According to rev-vdW-DF2, CH2CHCH adsorbed on Al/Cu-terminated η2-CuAl(001) (axes b < c < a) has a minimum adsorbate–surface C–Al distance of 2.02 Å, a r(C–H) within the adsorbate of 1.10 Å and a longest C-C bond length in the adsorbate of 1.44 Å.
According to binary-encounter-Bethe (BEB) theory on G0W0 levels//ωB97X-D3(BJ), gaseous Zn(iPr) (name: isopropylzinc) (remark: not checked against measurements) has a total electron ionization cross section at 50 eV of 11.9 Å², a total electron ionization cross section at 70 eV of 12.5 Å², a total electron ionization cross section at 100 eV of 12.2 Å², a total electron ionization cross section at 200 eV of 10.0 Å², a total electron ionization cross section at 500 eV of 6.20 Å² and a total electron ionization cross section at 1000 eV of 3.90 Å².